First-principles data

## PbCdPt, (110)-oriented film, thickness ~9 Å, Hg replacing the outermost Cd atoms
PBEsol results
remark: doubtful
DOS within ~0.2 eV of E_F: 0.490 states/eV per atom

## Pd2GeSi (space group Pmc21, #26), (010) surface plane, 6.3 Å thin film
optB86b-vdW results
remark: doubtful
DOS within ~0.2 eV of E_F: 0.330 states/eV per atom

## CoFe (space group Pm-3m, #221), (110) surface plane, 11.9 Å thin film
PBEsol results
DOS within ~0.2 eV of E_F: 0.683 states/eV per atom
spin polarization P close to the Fermi level: -53.36 %
max. atomic spin moment m_s: 2.832 μ_B

## RuFe2Ni (space group P4/mmm), (110) surface, 6.3 Å film
PBE results
DOS within ~0.2 eV of E_F: 1.533 states/eV per atom
spin polarization P close to the Fermi level: -9.66 %
max. atomic spin moment m_s: 2.987 μ_B

## Nb3TaO8 (space group Cmmm, #65), (010) surface plane, 3.5 Å thin film
PBE results
DOS within ~0.2 eV of E_F: 0.582 states/eV per atom

## Cu3Zn (space group Pmmm), (110) surface, 4.2 Å film
PBEsol results
remark: doubtful
DOS within ~0.2 eV of E_F: 0.448 states/eV per atom

## ThHg2, (11-20) film, about 7 Å thick, with Cd for the outermost Hg
r²SCAN+SOC results
DOS within ~0.2 eV of E_F: 0.949 states/eV per atom

## rock-salt AlAs (space group Fm-3m)
PBEsol results
DOS within ~0.2 eV of E_F: 0.395 states/eV per atom
average Fermi velocity: 7.581 10⁵ m/s

## Ga2La (space group Imma, #74), (001) surface plane, 4.2 Å thin film
vdW-DF-C09 results
DOS within ~0.2 eV of E_F: 1.128 states/eV per atom

## Fe2SrAs2 (space group I4/mmm, #139), (101) surface plane, 11.1 Å thin film
PW91 results
remark: doubtful
DOS within ~0.2 eV of E_F: 1.029 states/eV per atom

## Ti3Hf (space group Imm2, #44), (100) surface plane, 9.0 Å thin film
r2SCAN results
DOS within ~0.2 eV of E_F: 0.818 states/eV per atom

## hcp Zr, (11-20) surface plane, 8.1 Å thin film
PBE results
DOS within ~0.2 eV of E_F: 1.102 states/eV per atom